Computed values

* WMoGeSi3 [Amm2], (010) surface, 4.6 Å film: GGA-PBEsol surface formation energy 2.3 J m⁻²
* LiNbO3-type zinc metagermanate: GGA-PBE (remark: doubtful: it includes the strain energy of another functional's geometry) E_form -1.5 eV per atom
* scandium orthotantalate(100) surface [I-4m2], film 5.9 angstroms in thickness: GGA-PBEsol surface formation energy 1.0 J m⁻²
* CdZn2S2Se [P3m1], (11-20) surface, 3.9 Å film: vdW-DF electron affinity χ 3.4 eV